Simulation summary

Task: estimate the B2GP-PLYP-D3(BJ)//ωB97X-D3(BJ) result for the gas-phase ion-pair formation e⁻ + TaCl(OEt) → TaCl⁻ + OEt⁺ (rearranged) + e⁻ (remark: not checked against measurements; a ground state's spin is unsure).
Answer: thermodynamic energy threshold E_thr at 0 K 10.73 eV

Q: What does DD-PBE0 on r²SCAN geometries give for Rh interstitial in a-Al2O3 (lowest-energy site per supercell, averaged over supercells) (remark: not checked against measurements; a learned potential made the glass)?
A: The E(+3/+2) - E_VBM is 2.17 eV, the E(+2/+1) - E_VBM is 3.41 eV, the E(+1/0) - E_VBM is 4.57 eV and the E(0/−1) - E_VBM is 5.15 eV.

Q: What does transition-state theory on PBE0-D3(BJ) give for the gas-phase reaction Si(NEtMe)4 + HF → SiF(NEtMe)3 + HNEtMe (remark: not checked against measurements; the barrier from the reactants' complex may be much higher)?
A: The log10 of the rate per molecule in s⁻¹ at a co-reactant partial pressure of 100 Pa and 200 °C is -2.7, the log10 of the rate per molecule in s⁻¹ at a co-reactant partial pressure of 100 Pa and 300 °C is -2.0 and the log10 of the rate per molecule in s⁻¹ at a co-reactant partial pressure of 100 Pa and 400 °C is -1.4.

Q: What does r2SCAN meta-GGA give for an O atom (bonded to 2 In, 1 Ga and 1 Zn; 2.76 Å from the defect) at an O vacancy (charge +2; the missing O was bonded to 1 In, 1 Ga and 2 Zn; nearest metals In at 2.3 Å, Zn at 2.4 Å, Zn at 2.5 Å, Ga at 2.8 Å and Zn at 3.4 Å) in a-InGaZnO4 (low density, 5.24 g/cc) (remark: not checked against measurements; a learned potential made the glass; without the cell's charged background, about 0.2 eV higher per unit of positive charge; with the core hole its sign may differ)?
A: The initial-state oxygen 1s core-electron binding energy minus its mean value in the film without defects is 1.12 eV and the initial-state ΔBE(O 1s) vs. the same atom without the defect is 0.51 eV.

Q: What does r2SCAN meta-GGA give for an O atom (bonded to 1 In and 3 Zn; 3.85 Å from the defect) at interstitial H (charge -1; as a hydroxyl; nearest metals Zn at 2.4 Å, Zn at 2.5 Å, Zn at 2.6 Å, Zn at 2.6 Å and Zn at 2.7 Å) in amorphous In-Zn mixed oxide with a molar In-to-Zn ratio of 1:3 (remark: such values missed their lab check; a learned potential made the glass; it may ionize in a larger cell; metals trap two of the electrons, and in HSE06 such forms are almost never as stable as charge +1)?
A: The ¹⁷O quadrupolar coupling constant C_Q is -2.11 MHz and the EFG asymmetry parameter η is 0.75.

Task: estimate the scalar-relativistic r²SCAN result for a neutral Nb atom interacting with a neutral Ir atom in vacuum (lowest-energy electronic solution found).
Answer: highest occupied molecular orbital energy at a separation of 0.35 Å -4.09 eV, highest occupied molecular orbital energy at a separation of 0.4 Å -2.91 eV, highest occupied molecular orbital energy at a separation of 0.45 Å -3.12 eV, highest occupied molecular orbital energy at a separation of 0.5 Å -3.32 eV, highest occupied molecular orbital energy at a separation of 0.6 Å -2.46 eV and highest occupied molecular orbital energy at a separation of 0.7 Å -3.53 eV

Task: estimate the HISS result for a platinum substitutional on silicon (PtSi) in 4H-SiC (h configuration on the Si sublattice, M(q = -1) = 3 μ_B, M(q = -2) = 2 μ_B) (remark: from an extrapolated curve; such barriers missed their lab check, and real ones can be far lower).
Answer: classical electron capture barrier at charge -1 from the configuration coordinate diagram 0.14 eV

Task: estimate the ωB97M-V//ωB97X-D3(BJ) result for gaseous MoCp2(OH)2 (name: bis(cyclopentadienyl)dihydroxomolybdenum) (remark: not checked against measurements).
Answer: vertical IE 6.54 eV and first adiabatic ionization energy 6.17 eV

Task: estimate the HSE06 + one-dimensional multiphonon theory result for Au on Ga's site in wurtzite GaN (P63mc) (net spin 3 μB at charge +1 and 2 μB at charge 0) (remark: such values missed their lab check badly, and real capture can be far faster).
Answer: σp (direct multiphonon, 300 K, q = 0) 1.9e-15 cm², σp (direct multiphonon, 150 K, q = 0) 1.5e-15 cm², σp (direct multiphonon, 450 K, q = 0) 2.4e-15 cm², Cp (300 K, direct multiphonon capture, defect charge q = 0 before capture) 1.9e-08 cm³/s and Ea of the hole-capture cross-section σp(T) around 300 K (initial charge state q = 0) 0.01 eV

Q: What does scalar-relativistic r²SCAN give for a neutral Ni atom interacting with a neutral Br atom in vacuum (lowest-energy state found, zero impact parameter, as a function of c.m. collision energy) (remark: not checked against measurements)?
A: The apsis of the collision at 1000 eV is 0.575 Å and the apsis of the collision at 3000 eV is 0.3998 Å.

Q: What does GGA-PBEsol give for the band of the As-H stretch of AsH2 bonded to Si (2 modes per cell) at the reacting site after the step AsH3(g) → AsH2* + H* (at the two atoms of one dimer (bare Si and bare Si)) on clean Si(001)-(2×1) surface (A_cell = 2.4 nm²) (remark: not checked against measurements; the product may have lower forms; rough, from few k-points)?
A: The in-plane infrared intensity Ix + Iy per cell is 61 km/mol.

Task: estimate the PBEsol (partly with r²SCAN force constants) + T-matrix and Boltzmann transport result for a magnesium substitutional on zinc (MgZn) in wurtzite ZnO (P63mc, no. 186) (neutral defect, directionally averaged) (remark: the same calculation in r2SCAN missed its lab check).
Answer: defect concentration at which κ_latt(300 K) is 10% below its defect-free value 1.1e+20 per cm³